Simulation summary

crystal; case; functional; remark; result
Ge(110), with one H on each top Ge atom; etch step (*Ge)(*GeH)2GeH + H(g) → Ge-H-Ge, with the radical bridging the two atoms whose bond has parted (H• breaking the Ge-Ge chain bond), 1.36 nm² cell; r2SCAN+rVV10; "not checked against measurements; the product isn't quite the equation's"; energy of reaction from isolated reactants to product at the most favorable site sampled -0.64 eV
the reaction Ni(CH3C(CH2)CH3)Cl* → NiCl* + CH3C(CH2)CH3* on Al-terminated NiAl(100); -; RPBE//rev-vdW-DF2; "this method puts whole depositions too far uphill; a bond is so stretched that an adsorbate may be little more than its pieces"; reaction energy for separately adsorbed reactants and products -0.37 eV
NH2NH(a) → NHNH(a) + H(a) on the Ir(100) facet; -; RPBE//rev-vdW-DF2; not checked against measurements; reaction energy for separately adsorbed reactants and products -0.74 eV
the reaction CuI* + Al* → AlI* + Cu* on Al/Cu-terminated η2-CuAl(001) (axes b < c < a); -; r2SCAN+rVV10//rev-vdW-DF2; this method puts whole depositions too far uphill; reaction energy for separately adsorbed reactants and products 0.59 eV
reaction TaCp(CO)4* → TaCp(CO)3* + CO* on N-terminated ε-TaN(10-11); -; rev-vdW-DF2; this method puts whole depositions too far uphill; reaction energy for separately adsorbed reactants and products -2.38 eV
reaction HfCpCl3* → HfCpCl2* + Cl* on Si-terminated HfSi(210) (axes b < c < a); -; RPBE//rev-vdW-DF2; this method puts whole depositions too far uphill; reaction energy for separately adsorbed reactants and products -0.62 eV
amorphous Si40C44H60 (SiC:H, [H] = 42 at.%); reaction Si-CH3 + H2S → Si-SH + CH4 of one molecule with one Si-CH3 bond, at one 1.89 Å Si–C bond chosen for a low-energy product, with the attacked Si bonded to 4 C and the leaving C bonded to 3 H and 1 Si at 104°, 109° and 122° to the bond; rev-vdW-DF2 on r2SCAN+rVV10 geometries; "the same calculation in r2SCAN+rVV10 missed its lab check on reaction energies; the glass is a bond-switching model"; overall reaction energy from the separated molecule and glass to the reacted glass and gaseous by-product (negative if exothermic) -0.94 eV
CHOH* → CH* + OH* on Hf/N-terminated HfN(100); -; RPBE//rev-vdW-DF2; not checked against measurements; reaction energy for separately adsorbed reactants and products -1.49 eV
OH-functionalized amorphous SiO2 (4.1 groups/nm²); "reaction O-H* + O-Al(acac)2* → (O)2Al(acac)* + Hacac (later ligand exchange; following O-H* + Al(acac)3 → O-Al(acac)2* + Hacac; the grafted Al is bonded to one O of the surface), slab area 1.45 nm² per cell"; HSE06-D3(BJ)//r2SCAN+rVV10; "not checked against measurements; may be largely strain; one patch of a glass that a learned potential made"; "energy of the separated products relative to the initial state 1.85 eV; reaction energy to the adsorbed products, before desorption 1.13 eV; desorption energy E_des of the gaseous product 0.72 eV"
Ru(10-10) with 4.4 F/nm² on the terrace; etch step *RuF4 + *F → RuF5(g) (the Ru is an adatom, and takes F from the terrace), 0.92 nm^2 surface supercell; r2SCAN+rVV10; "not checked against measurements; a structure isn't fully relaxed; its electronic state is in doubt; other bonds change too; r2SCAN+rVV10's magnetism here may be an artefact; the open-shell product is less sure"; "ΔE to the separated products 6.01 eV; ΔE_des of the volatile product from its most stable adsorbed configuration located 5.48 eV"
HCO(ads) → CH(ads) + O(ads) on Al/Cu-terminated θ-CuAl2(101); -; optB88-vdW//rev-vdW-DF2; "not checked against measurements; the surface itself rearranges"; reaction energy for separately adsorbed reactants and products -1.66 eV
elementary step *CH3C → *CH2C + *H on the Ni/Si-terminated (010) facet of NiSi in the cell setting with b < a < c; -; optB88-vdW//rev-vdW-DF2; not checked against measurements; reaction energy for separately adsorbed reactants and products -0.16 eV
amorphous SrTiO3; reaction Ti-O + NH3 → Ti-NH2 + H-O of one molecule with one Ti-O bond, at one 1.98 Å bond picked for a low transition state and for a low product, with the attacked Ti bonded to 5 O, and the leaving O to 3 Ti and 1 Sr at angles of 96°, 107° and 156° to the bond; rev-vdW-DF2 on r2SCAN+rVV10 geometries; "the same calculation in r2SCAN+rVV10 missed its lab check on reaction energies; a learned potential made the glass; other bonds change too; the search is unsure in glasses with a metal; the attacked bond doesn't fully break"; ΔE_rxn (vs. free molecule + empty glass, negative = favourable) 0.16 eV
SiH4* → SiH3* + H* on Mo(321) precovered with 5.4 Si/nm²; cell cross-section 1.11 nm^2; optB88-vdW//rev-vdW-DF2; "not checked against measurements; an adsorbed state may be short-lived; it may split as it lands"; reaction energy for separately adsorbed reactants and products -0.88 eV
clean copper (111) surface; "reaction C5H5* + H* → CpH (ligand's removal by adsorbed hydrogen; following CpH → C5H5* + H*), periodic surface cell, 0.88 nm²"; RPBE//r2SCAN+rVV10; not checked against measurements; "E_rxn to fully separated products -0.48 eV; reaction energy to the adsorbed products, before desorption 0.28 eV; E_des of the gaseous product -0.75 eV"
otherwise clean Ge(001)-2×1; reaction CH3* + H* → CH4(g) (recombinative desorption) at facing atoms of two dimer rows (Ge-CH3 and Sn-H), 2.56 nm² cell; RPBE//r2SCAN+rVV10; not checked against measurements; "E_rxn to fully separated products -0.46 eV; reaction energy to the adsorbed products, before desorption -0.30 eV; E_des of the gaseous product -0.17 eV"
the reaction Ni(tmeda)Cl2* → NiCl2* + tmeda* on Al-terminated Ni2Al3(10-11); tmeda: tetramethylethylenediamine; RPBE//rev-vdW-DF2; "this method puts whole depositions too far uphill; may be bound too weakly, as this method favours another spin"; reaction energy for separately adsorbed reactants and products -0.37 eV
amorphous Si3N4 surface terminated with 4.3 NH2 and 4.3 NH per nm²; "etch step (*N)2SiF2 + HF(g) + H2O(g) → (*N)SiF3 + *NH + H2O(g) (HF breaking the Si-N back bond, with H2O as the proton's relay; once the site has reacted with 1 HF), Si site with initial bond lengths Si-F 1.59, 1.60 Å and Si-N 1.71, 1.73 Å, breaking the 1.71 Å bond, 1.16 nm² cell"; rev-vdW-DF2//r2SCAN+rVV10; "not checked against measurements; one patch of a glass that a learned potential made; one site of one small amorphous model; the surface is metastable, as it has a lower form"; energy of the separated products relative to the separated reactants for the best site found -1.33 eV
2×1-reconstructed Si(001) with rebonded SB steps, otherwise H-terminated; reaction CH3* + H* → CH4(g) (recombinative desorption) at the two atoms of the upper terrace's last dimer (Si-CH3 and Si-H), periodic surface cell, 4.73 nm²; rev-vdW-DF2//r2SCAN+rVV10; "not checked against measurements; a bare dimer is flat rather than buckled in some state"; "E_rxn to fully separated products 1.68 eV; reaction energy to the adsorbed products, before desorption 1.54 eV; E_des of the gaseous product 0.14 eV"
hydroxylated α-Al2O3(0001), with 5.1 terminal OH and 5.1 bridging OH per nm²; etch step *Al + *OH + HI(g) → *Al-I + H2O(g) (HI turning OH into H2O), 1.37 nm² cell; r2SCAN+rVV10; not checked against measurements; "E(separated products) − E(separated reactants) -0.25 eV; reaction energy ΔEr (free reactants to adsorbed products, desorption excluded) -1.09 eV; desorption energy of the gas-phase product 0.84 eV"
H loss from adsorbed NH3 to give NH2* and H* on the Al/Co termination of CoAl(110) after preadsorption of 3.3 I atoms nm⁻²; cell cross-section 0.91 nm^2; RPBE//rev-vdW-DF2; not checked against measurements; reaction energy for separately adsorbed reactants and products -0.33 eV
reaction Rh(MeCp)(chd)* → Rh(chd)* + (MeCp)* on Rh(100); chd: 1,3-cyclohexadiene; rev-vdW-DF2; "this method puts whole depositions too far uphill; an adsorbed state has a lower form, perhaps behind a barrier"; reaction energy for separately adsorbed reactants and products -2.93 eV
the reaction SiHN(CH3)2* → N(CH3)2* + SiH* on Co/Si-terminated CoSi2(110); -; r2SCAN+rVV10//rev-vdW-DF2; not checked against measurements; reaction energy for separately adsorbed reactants and products -0.91 eV
bare β-Ga2O3(010); "etch step *GaBr2 + HBr(g) → *GaBr2-Br + H (on 1 O) (HBr splitting its H-Br bond; once the site has reacted with 2 HBr), 1.37 nm² cell"; HSE06-D3(BJ)//r2SCAN+rVV10; "not checked against measurements; other bonds change too; the surface is metastable, as it has a lower form"; energy change on forming the product from the separated reactants -1.91 eV